Simulation summary

When neutral antisite Al on the Ni sublattice in Al3 Hf2 Ni1 (space group No. 194) (36-atom simulation cell, with respect to the elemental phases) is calculated with HSE (remark: doubtful: it includes the strain energy of another functional's geometry), the defect formation energy is 0.29 eV.
We ran GGA-PBEsol on a (100)-oriented Ba1 In2 Pt1 Rh1 surface (space group No. 129) (9.3 Å thick layer) and found that its surface energy is 0.90 J/m².